Simulation summary

formula  symmetry  functional  result
ZnAl2Se4  Fd-3m, no. 227  a calculation of effective masses (r²SCAN on HSE06's structure, without spin-orbit coupling)  m_h* along the lightest direction 0.56 m₀; effective hole mass m_h* along the direction of largest mass 0.56 m₀; energy separation between the highest and second-highest valence bands at the VBM k-point 0.60 eV; minimum energy separation to the next conduction band for states near the CBM 0.01 eV; minimum VB1–VB2 splitting over states near the VBM 0.00 eV; larger of mean m_e* and mean m_h* at the r²SCAN level 0.56 m₀
PbFCl-type CaHBr  -  a calculation of effective masses (r²SCAN on HSE06+D3's structure, without spin-orbit coupling)  m_h* along the lightest direction 0.40 m₀; effective hole mass m_h* along the direction of largest mass 2.27 m₀; energy separation between the highest and second-highest valence bands at the VBM k-point 0.39 eV; minimum energy separation to the next conduction band for states near the CBM 0.78 eV; minimum VB1–VB2 splitting over states near the VBM 0.23 eV
Sr2YSbO6  Fm-3m, no. 225  a calculation of effective masses (r²SCAN on HSE06's structure, without spin-orbit coupling)  m_h* along the lightest direction 2.08 m₀; effective hole mass m_h* along the direction of largest mass 2.08 m₀; energy separation between the highest and second-highest valence bands at the VBM k-point 0.00 eV; minimum same-k energy spacing from the lowest conduction band to the next near the conduction band minimum in r²SCAN 0.90 eV; minimum VB1–VB2 splitting over states near the VBM 0.00 eV
SrZnO2  I-42d  a calculation of effective masses (r²SCAN on HSE06's structure, without spin-orbit coupling)  m_h* along the lightest direction 1.09 m₀; effective hole mass m_h* along the direction of largest mass 3.38 m₀; energy separation between the highest and second-highest valence bands at the VBM k-point 0.71 eV; minimum energy separation to the next conduction band for states near the CBM 2.57 eV; minimum VB1–VB2 splitting over states near the VBM 0.64 eV
cubic RbTaO3  -  a calculation of effective masses (r²SCAN on HSE06's structure, without spin-orbit coupling)  m_h* along the lightest direction 2.09 m₀; effective hole mass m_h* along the direction of largest mass 2.09 m₀; energy separation between the highest and second-highest valence bands at the VBM k-point 0.00 eV; minimum energy separation to the next conduction band for states near the CBM 0.00 eV; minimum VB1–VB2 splitting over states near the VBM 0.00 eV
ilmenite-type MgSnO3  -  a calculation of effective masses (r²SCAN on HSE06's structure, without spin-orbit coupling)  m_h* along the lightest direction 2.37 m₀; effective hole mass m_h* along the direction of largest mass 3.39 m₀; energy separation between the highest and second-highest valence bands at the VBM k-point 0.17 eV; minimum energy separation to the next conduction band for states near the CBM 3.25 eV; minimum VB1–VB2 splitting over states near the VBM 0.00 eV
GaSeBr  P63mc, no. 186  a calculation of effective masses (r²SCAN on HSE06+D3's structure, without spin-orbit coupling)  m_h* along the lightest direction 1.64 m₀; effective hole mass m_h* along the direction of largest mass 3.74 m₀; energy separation between the highest and second-highest valence bands at the VBM k-point 0.00 eV; minimum energy separation to the next conduction band for states near the CBM 0.53 eV; minimum VB1–VB2 splitting over states near the VBM 0.00 eV
MoTe2  R3m, no. 160  a calculation of effective masses (r²SCAN on HSE06+D3's structure, without spin-orbit coupling)  m_h* along the lightest direction 1.02 m₀; effective hole mass m_h* along the direction of largest mass 3.30 m₀; energy separation between the highest and second-highest valence bands at the VBM k-point 1.25 eV; minimum energy separation to the next conduction band for states near the CBM 0.92 eV; minimum VB1–VB2 splitting over states near the VBM 1.17 eV